Relaxed structures from a DFT study of the reaction Si2H6(g) → Si2H5* + H* (dissociative adsorption) at the two atoms of one dimer (bare Si and bare Si) on clean Si(001)-2×1, with one As atom in the nearest like top site that isn't bonded to the site

They can include metastable forms and reference structures, such as a clean host or a free molecule. Learned potentials proposed many of the starting structures, and made any amorphous part.

A slab (AsH38Si113, net moment 1 μB), relaxed in r2SCAN+rVV10 with the first 64 atoms held:
152
Lattice="15.3748 0 0 0 15.3748 0 0 0 27.5" pbc="T T F"
H 1.922 0.789 6
H 5.766 0.789 6
H 9.609 0.789 6
H 13.453 0.789 6
H 1.922 3.055 6
H 5.766 3.055 6
H 9.609 3.055 6
H 13.453 3.055 6
H 1.922 4.633 6
H 5.766 4.633 6
H 9.609 4.633 6
H 13.453 4.633 6
H 1.922 6.899 6
H 5.766 6.899 6
H 9.609 6.899 6
H 13.453 6.899 6
H 1.922 8.476 6
H 5.766 8.476 6
H 9.609 8.476 6
H 13.453 8.476 6
H 1.922 10.742 6
H 5.766 10.742 6
H 9.609 10.742 6
H 13.453 10.742 6
H 1.922 12.32 6
H 5.766 12.32 6
H 9.609 12.32 6
H 13.453 12.32 6
H 1.922 14.586 6
H 5.766 14.586 6
H 9.609 14.586 6
H 13.453 14.586 6
Si 1.922 1.922 6.968
Si 5.766 1.922 6.968
Si 9.609 1.922 6.968
Si 13.453 1.922 6.968
Si 1.922 5.766 6.968
Si 5.766 5.766 6.968
Si 9.609 5.766 6.968
Si 13.453 5.766 6.968
Si 1.922 9.609 6.968
Si 5.766 9.609 6.968
Si 9.609 9.609 6.968
Si 13.453 9.609 6.968
Si 1.922 13.453 6.968
Si 5.766 13.453 6.968
Si 9.609 13.453 6.968
Si 13.453 13.453 6.968
Si 0 1.922 8.327
Si 3.844 1.922 8.327
Si 7.687 1.922 8.327
Si 11.531 1.922 8.327
Si 0 5.766 8.327
Si 3.844 5.766 8.327
Si 7.687 5.766 8.327
Si 11.531 5.766 8.327
Si 0 9.609 8.327
Si 3.844 9.609 8.327
Si 7.687 9.609 8.327
Si 11.531 9.609 8.327
Si 0 13.453 8.327
Si 3.844 13.453 8.327
Si 7.687 13.453 8.327
Si 11.531 13.453 8.327
Si 3.878 0 9.693
Si 7.65 -0.001 9.691
Si 11.567 0 9.681
Si 15.327 0 9.677
Si 3.884 3.844 9.673
Si 7.656 3.844 9.673
Si 11.586 3.843 9.685
Si 15.34 3.844 9.696
Si 3.875 7.687 9.691
Si 7.651 7.689 9.687
Si 11.57 7.688 9.678
Si 15.324 7.686 9.675
Si 3.886 11.53 9.676
Si 7.648 11.531 9.675
Si 11.567 11.53 9.696
Si 15.335 11.532 9.693
Si 1.938 3.847 10.946
Si 9.617 3.845 10.925
Si 1.899 7.684 10.938
Si 9.617 7.696 10.943
Si 1.933 11.532 10.94
Si 9.595 11.529 10.948
Si 1.904 15.373 10.942
Si 9.615 15.373 10.953
Si 13.448 0.002 11.133
Si 5.77 3.842 11.111
Si 5.766 7.689 11.145
Si 13.449 7.685 11.133
Si 5.769 11.532 11.122
Si 13.459 3.849 11.168
Si 13.452 11.524 11.163
Si 5.767 15.372 11.154
Si 9.659 5.763 12.236
Si 1.923 1.921 12.267
Si 9.642 1.934 12.251
Si 1.922 5.767 12.273
Si 1.911 9.609 12.258
Si 9.611 9.611 12.275
Si 9.605 13.45 12.274
Si 1.924 13.452 12.272
Si 5.763 1.94 12.539
Si 5.762 5.748 12.53
Si 5.769 9.619 12.539
Si 13.448 1.912 12.56
Si 13.449 5.784 12.569
Si 13.453 9.589 12.561
Si 5.768 13.439 12.55
Si 13.456 13.463 12.551
Si 7.82 2.012 13.743
Si 7.833 5.687 13.704
Si 0.109 1.812 13.803
Si 11.406 1.851 13.796
Si 3.741 2.029 13.799
Si 3.738 5.66 13.785
Si 0.113 5.893 13.817
Si 11.4 5.868 13.802
Si 0.113 9.478 13.815
Si 11.42 9.481 13.817
Si 3.727 9.716 13.756
Si 7.797 9.711 13.789
Si 3.744 13.333 13.804
Si 7.791 13.34 13.808
Si 11.426 13.548 13.798
Si 0.109 13.557 13.806
Si 0.981 3.852 14.527
Si 0.983 11.517 14.529
Si 10.551 11.516 14.526
Si 2.871 15.368 14.535
Si 8.684 15.365 14.539
Si 2.929 7.692 14.632
Si 8.65 7.69 14.615
Si 10.78 3.857 14.841
Si 10.897 0.005 15.21
Si 3.207 3.847 15.24
As 8.362 3.864 15.199
Si 3.213 11.507 15.241
Si 8.329 11.522 15.246
Si 0.649 -0.001 15.256
Si 0.641 7.686 15.317
Si 10.913 7.676 15.292
H 3.931 7.972 16.237
H 7.512 7.375 16.263
H 7.001 9.498 17.321
H 4.399 5.923 17.442
Si 4.587 7.39 17.494
Si 6.843 8.033 17.465
H 3.861 7.994 18.636
H 7.547 7.526 18.667
